First-principles data

Q: What does PBE0 give for a neutral Ge vacancy (site 1 of 6) in SiGe (P1) (24-atom cell) (remark: doubtful: the cell, or its vacuum, may be too small for this result)?
A: The calculated widest band gap in the vicinity of the Fermi level is 1.312 eV and the calculated highest occupied to lowest unoccupied eigenvalue gap is 1.312 eV.
Experimentally, Si0.5Ge0.5 (alloy, amorphous) has an optical gap of 1.45 eV (film, hydrogenated a-Si,Ge:H, about 50 at.% Ge, glow discharge, Tauc plot).

Q: What does RPBE give for trigonal BaSi₂(112̄0) (10.2 Å film)?
A: The calculated band gap is 0.00 eV.
When bulk BaSi2 (phase not stated) is measured, the band gap is 1.3 eV (indirect, approximate).